Crystal, Space group, System, Functional, Remark, Result
SrGa2O4, P21/c, "Mn atom occupying a Ga lattice site (MnGa), Wyck. 4e, frac. coords 0.22 0.56 0.37, defect's lowest-energy growth limit", r2SCAN with HSE06 band edges, further charges may be stable, formation energy with Fermi level in mid gap 0.85 eV
La2IrPt, P-3m1, 193Ir Mössbauer effect, DFT-r2SCAN, -, quadrupole splitting (Ir) -6.18 mm/s; field gradient Vzz (Ir) -40.1 ×10²¹ V/m²; field gradient's asymmetry (Ir) 0.00
titanite-type CaAlTaO5, -, -, DFT-r2SCAN, -, electron polaron mass 3.5 m_e
Zr4Fe2In5, P2/m, -, DFT-r2SCAN, -, mean spins with what they induce (Fe) 0.90 μB
Y2MnPt9, P4/mmm, -, r2SCAN + SOC, -, magnetic anisotropy constant -0.77 MJ/m³; magnetic anisotropy energy -0.95 meV per magnetic atom
CaYAuTe2Se, Cmcm, 197Au Mössbauer spectrum, r2SCAN+rVV10, -, quadrupole splitting (Au) -0.76 mm/s; field gradient Vzz (Au) -6.36 ×10²¹ V/m²; field gradient's asymmetry (Au) 0.88
LaIrO3, Pnma, -, DFT-r2SCAN, -, field gradient Vzz (Ir) -6.17 ×10²¹ V/m²; field gradient's asymmetry (Ir) 0.46
HfNbAu6, C2/m, -, DFT-r2SCAN, -, field gradient's asymmetry (Hf) 0.25
Sm6Co2In, Immm, -, DFT-r2SCAN, -, energy of formation -0.18 eV/atom
CrMnRuSi, I-4m2, -, DFT-r2SCAN, -, mean Bader basin volume (Cr) 10.3 Å³; mean Bader basin volume (Mn) 10.7 Å³; mean Bader basin volume (Ru) 16.7 Å³; mean Bader basin volume (Si) 14.2 Å³
a-Sb16Se84 (at.%), -, -, a learned potential, the network and its density may be an artifact of the potential, mean coordination 2.186
AgGaGeO4, I-4, -, DFT-r2SCAN, -, rms displacement along one axis at 298 K (Ag) 0.138 Å; rms displacement along one axis at 298 K (Ga) 0.090 Å; rms displacement along one axis at 298 K (Ge) 0.089 Å; rms displacement along one axis at 298 K (O) 0.112 Å
BaCuAs, P63/mmc, -, r2SCAN + SOC, "The undoped crystal's own electrons and holes change the coefficient by 10 μV/K or more up to 10²⁰ per cm³ at 300 K, up to 10²⁰ at 600 K and up to 10²⁰ at 900 K, and the second set's often at heavier doping and lower temperature too. Those values, of which some even have their sign reversed, hang on the overlap, and on giving electrons and holes the same relaxation time. r2SCAN can close a real gap. HSE06 gives these bands a gap of 0.10 eV", undoped Seebeck coefficient (900 K) 8 μV/K
SrAu6Ge, R-3m, -, DFT-r2SCAN, -, quadrupole coupling size (Au) 213 MHz; highest NQR line (Au) 107 MHz
BaMg2As2(10-11)/PbSe(100), -, -, r2SCAN+rVV10 with HSE06 band edges, this method missed its lab check, conduction offset (film less substrate) 1.18 eV
BaSrAu, P3m1, -, r2SCAN+rVV10, -, field gradient Vzz (Au) 2.17 ×10²¹ V/m²; field gradient's asymmetry (Au) 0.00; quadrupole coupling size (Au) 28.6 MHz; highest NQR line (Au) 14.3 MHz
Ba3MgNb2O9, P-3m1, "Ti on Nb's site, in the growth that favours it most", r2SCAN with HSE06 band edges, -, formation energy with Fermi level at valence band top (charge 0) 1.01 eV; formation energy with Fermi level at valence band top (charge -1) 1.98 eV
Na3RuCl7, Cm, -, r2SCAN+rVV10, -, mean Bader charge (Na) 0.89 e; mean Bader charge (Ru) 1.43 e; mean Bader charge (Cl) -0.58 e
Cu2HgSiTeS3, Cm, F on Te's site, DFT-HSE06, -, transition level above valence band (+1/-1) 0.84 eV; transition level below conduction band (+1/-1) 0.37 eV
YAuSi, P63/mmc, -, DFT-r2SCAN, -, field gradient Vzz (Au) 35.1 ×10²¹ V/m²; field gradient's asymmetry (Au) 0.00; quadrupole coupling size (Au) 465 MHz; highest NQR line (Au) 232 MHz
Ba5Si2As, I4/mcm, -, DFT-r2SCAN, -, plasma frequency 0.22 eV; rms Fermi velocity 2.36 ×10⁵ m/s; lowest plasma frequency 0.11 eV; highest plasma frequency 0.26 eV
6H-perovskite Ba3TiIr2O9, -, -, DFT-r2SCAN, -, quadrupole coupling size (Ir) 171 MHz; highest NQR line (Ir) 85.7 MHz
Ca3Pt7Au2, R-3m, 197Au Mössbauer effect, DFT-r2SCAN, -, quadrupole splitting (Au) -2.86 mm/s; field gradient Vzz (Au) -27.0 ×10²¹ V/m²; field gradient's asymmetry (Au) 0.00
Ag3IrF6, P21/c, -, DFT-r2SCAN, -, field gradient Vzz (Ir) 3.05 ×10²¹ V/m²; field gradient's asymmetry (Ir) 0.30; quadrupole coupling size (Ir) 60.2 MHz; highest NQR line (Ir) 30.5 MHz
TaFeRh2, P4/mmm, -, r2SCAN + SOC, -, magnetic anisotropy constant -0.80 MJ/m³; magnetic anisotropy energy -0.29 meV per magnetic atom
Y2Zr8O19, P-4m2, negative charge carriers (e⁻), HSE06 + SOC, -, Seebeck coefficient at 600 K (doping 1e+18 per cm³) -510 μV/K; Seebeck coefficient at 600 K (doping 1e+19 per cm³) -313 μV/K; Seebeck coefficient at 600 K (doping 1e+20 per cm³) -130 μV/K
GeNb2O6, Cc, "F atom occupying an O lattice site (FO), Wyck. 4a, frac. coords. 0.06 0.08 0.29, most defect-favoring growth limit", r2SCAN with HSE06 band edges, further charges may be stable, formation energy with Fermi level at valence band top (charge +1) -1.30 eV; formation energy with Fermi level at valence band top (charge 0) 1.03 eV
C40 TaSi2, P6222, -, DFT-r2SCAN, -, rms displacement along one axis at 298 K (Ta) 0.046 Å; rms displacement along one axis at 298 K (Si) 0.063 Å
Ba3In2O6, I4/mmm, "Tb on In's site, in the growth that favours it most", r2SCAN with HSE06 band edges, -, formation energy with Fermi level at valence band top (charge 0) 0.12 eV
Zr2MnIr, P4/mmm, -, DFT-r2SCAN, -, quadrupole coupling size (Mn) 1.52 MHz; highest NQR line (Mn) 0.455 MHz; field gradient Vzz (Ir) 11.9 ×10²¹ V/m²; field gradient's asymmetry (Ir) 0.00; quadrupole coupling size (Ir) 234 MHz; highest NQR line (Ir) 117 MHz
La3Pt2Zn2Ge4, Immm, "neutral vacancy on the Ge sublattice (VGe), under Ge-rich conditions, 4j site with fractional coordinates 0.5, 0, 0.19", DFT-r2SCAN, "ends as Zn on Ge's site, 5.0 Å from a vacancy of Zn", change of net moment 0.0 μB
NaTiSe2, R-3m, -, r2SCAN + SOC, -, "orbital moments (spins along c, Se) 0.004 μB"